## La$_{3}$ScO$_{6}$ [R3, #146]
MACE-MPA-0 (machine-learned potential) results
formation energy: -3.6 eV/atom

## Ca$_{5}$Pd$_{2}$ [P$\bar{1}$, #2], Ti incorporated on the Ca sublattice (4-fold site), 1-in-20 replacement
MACE-MPA-0 (machine-learned potential) results
ΔE$_{sub}$: 1.2 eV